First-principles data

## β-ZrF4(100), ligand transfer F* + Si(CH3)4 → CH3* + SiF(CH3)3, which hands CH3 to a top Zr atom (originally bonded to 6 F), 1.54 nm² cell
transition-state theory on HSE06-D3(BJ)//r2SCAN+rVV10 results
remark: r2SCAN+rVV10 missed its lab check on barriers; a lower path may exist
log10(k/s⁻¹) from the adsorbed state at 150 °C: -7.0
log10(k/s⁻¹) from the adsorbed state at 250 °C: -3.5
log10(k/s⁻¹) from the adsorbed state at 350 °C: -1.1

## α-cristobalite SiO$_{2}$(101) surface with 4.9 single silanol groups/nm², reaction O-H* + SiMeCl3 → O-SiMeCl2* + HCl (first ligand exchange), 1.63 nm² cell
transition-state theory on rev-vdW-DF2//r2SCAN+rVV10 results
remark: r2SCAN+rVV10 missed its lab check on barriers
log10(k/s⁻¹) from the adsorbed state at 300 °C: 4.3
log10(k/s⁻¹) from the adsorbed state at 400 °C: 5.3